Calculated properties

TiIrO4 (Cmmm) | PBEsol | length of lattice vector a: 6.406 Å | b: 6.441 Å | cell parameter along the c axis: 3.060 Å | ρ: 7.998 g/cm^3 | mean nearest-neighbour distance: 1.967 Å | minimum nearest-neighbour distance: 1.963 Å
CdHgZnTe3(010) surface (Imm2), slab thickness = 9.2 Å | LDA | E_vac − E_VBM: 5.36 eV
ordered InP0.8Sb0.2(100) surface (I-4m2), slab thickness = 4.3 Å | PBEsol | electron affinity: 3.67 eV
ordered In0.5Ga0.5P0.5As0.5(11-20) surface (P3m1), slab thickness = 6.1 Å | PBEsol | mean nearest-neighbour distance: 2.426 Å | distance between the top and bottom atomic planes of the slab: 4.768 Å | minimum nearest-neighbour distance: 2.328 Å
ordered Sn0.4Ge0.6(100) surface (C2/m), d_slab = 6.2 Å, hydrogen termination | MACE-MPA-0 (machine-learned potential) | surface formation energy with respect to the bulk and H2 molecules: 0.386 J/m2
ordered W0.5Mo0.5SeTe (P-6m2), neutral Li_i, 24-atom host supercell | HSE06 (remark: doubtful: the step to a band edge, which was taken from another method's bands, may not hold here) | calculated largest energy gap near the Fermi level: 0.878 eV | calculated energy separation between the highest filled and lowest empty states: 0.000 eV
Ta2NbC3 (Immm), (001) surface, 14.3 Å film | PBE | mean nearest-neighbour distance: 2.190 Å | distance between the top and bottom atomic planes of the slab: 12.72 Å | minimum nearest-neighbour distance: 2.095 Å
ordered LiInTa1.5Nb0.5N4 (C222) | SevenNet-0 (machine-learned potential) | volume: 11.0 Å^3/atom
Ag2SbPS6 (Cm) | PET-MAD-S 1.6 (machine-learned potential) (remark: doubtful: the cell and its end members may not have kept one structure) | mixing energy relative to AgPS3 and AgSbS3 in the C2/m structure: 8.549 meV per atom
BaSrCuO3(010) surface (Imm2), slab thickness = 8.1 Å | PBE | surface energy γ: 0.87 J/m2
ordered Hf0.5Ti0.5O2(010) surface (P21212), slab thickness = 10.1 Å | PBEsol | E_vac − E_VBM: 6.79 eV
Bi2Sb2S3Te3 (C2/m), sheet, 1 layer | MACE-MPA-0+D3(BJ) (machine-learned potential) | energy of cleavage: 0.39 J/m2
InTe, sheet | PBEsol | E_vac − E_VBM: 5.45 eV
ordered Zr0.5Ti0.5Si(100) surface (Pmn21), slab thickness = 7.5 Å | LDA | work function Φ: 3.99 eV
CaCdC2O6 (R-3) | PBEsol | CBM effective mass: 0.85 mₑ
matlockite-type PbFBr, isolated sheet, 1 monolayer | rev-vdW-DF2 | electron affinity: 4.34 eV